First-principles data

| Compound | Symmetry | Case | lab value | Theory | Remark | Result |
|---|---|---|---|---|---|---|
| hexagonal lanthanum oxysulfide | - | - | - | GGA-PBE | - | directionally averaged hole effective mass (harmonic mean) 1.614 mₑ |
| AlBaGeH | P3m1 | - | - | GGA-PBEsol | doubtful | directionally averaged hole effective mass (harmonic mean) 0.546 mₑ |
| AlBPSb | P3m1 | at 12 GPa | - | GGA-PBEsol | - | directionally averaged hole effective mass (harmonic mean) 0.312 mₑ |
| CsO3Cl | R3m | keeping the RbO3Cl lattice | - | LDA | - | directionally averaged hole effective mass (harmonic mean) 1.744 mₑ |
| sphalerite zinc selenide | - | uniaxially strained by +2% along [001], zero transverse strain | unstrained ZnSe (zincblende, F-43m): hole mass = 0.6 m_e (300 K) | GGA-PBE | - | directionally averaged hole effective mass (harmonic mean) 0.200 mₑ; total energy per atom referenced to zero strain 2.373 meV per atom; longitudinal stress in uniaxial tension (+) or compression (−) 1.569 GPa |
| SnO2 (tin dioxide) | P-3m1 | - | - | r2SCAN+D3(BJ) | doubtful | directionally averaged hole effective mass (harmonic mean) 3.160 mₑ |
| Al2InPAs2 | P3m1 | - | - | GGA-PBEsol | - | directionally averaged hole effective mass (harmonic mean) 0.193 mₑ |
| zinc blende boron phosphide | - | (110) biaxial strain, ε = +1.5% | - | GFN1-xTB (tight binding) | - | directionally averaged hole effective mass (harmonic mean) 0.234 mₑ; total energy per atom referenced to zero strain 6.557 meV per atom; half-trace of the in-plane stress tensor (compression negative) 5.700 GPa |
| GaBP2 | P3m1 | - | - | WC | doubtful: the gap is so narrow that the bands may be inverted | directionally averaged hole effective mass (harmonic mean) 0.316 mₑ |
| AlGaInP3 | P3m1 | uniaxially strained by +2.4% along [0001], zero transverse strain | - | LDA | - | directionally averaged hole effective mass (harmonic mean) 0.223 mₑ; total energy per atom referenced to zero strain 6.096 meV per atom; longitudinal stress in uniaxial tension (+) or compression (−) 3.774 GPa |
| KCs3I4 | Pm-3m | - | - | GGA-PBEsol | - | directionally averaged hole effective mass (harmonic mean) 1.074 mₑ; Voigt–Reuss–Hill shear modulus 4.71 GPa; VRH Young's modulus 12.28 GPa; highest phonon frequency at q = 0 for the cell used in the calculation 73.39 cm⁻¹; formation energy referenced to the Fm-3m phases of KI and CsI 17.46 meV per atom; polycrystalline Poisson's ratio ν (Hill average) 0.304 |
| HgMgS2 | P-4m2 | (001) biaxial strain, ε = -1% | - | GGA-PBE | - | directionally averaged hole effective mass (harmonic mean) 0.361 mₑ; total energy per atom referenced to zero strain 0.789 meV per atom; half-trace of the in-plane stress tensor (compression negative) -0.486 GPa |
| ScGa2N3 | I-4m2 | keeping the Ga2AlN3 lattice | - | TASK | - | directionally averaged hole effective mass (harmonic mean) 0.881 mₑ |
| half-Heusler CoZrSb | F-43m | keeping the ZrCoBi lattice | - | LDA | - | directionally averaged hole effective mass (harmonic mean) 1.258 mₑ; highest spin magnetic moment among all atomic sites 0.000 Bohr magnetons |
| rock salt magnesium sulfide | Fm-3m | - | - | LDA | - | directionally averaged hole effective mass (harmonic mean) 0.480 mₑ; Voigt–Reuss–Hill shear modulus 58.46 GPa; VRH Young's modulus 142.3 GPa; elastic modulus C11 165.3 GPa; elastic modulus C12 43.23 GPa |
| NaCl-type strontium selenide | - | -0.75% uniaxial strain parallel to [001] | - | GGA-PBEsol | - | directionally averaged hole effective mass (harmonic mean) 0.402 mₑ; Voigt–Reuss–Hill shear modulus 29.59 GPa; VRH Young's modulus 73.27 GPa; total energy per atom referenced to zero strain 0.599 meV per atom; longitudinal stress in uniaxial tension (+) or compression (−) -0.812 GPa |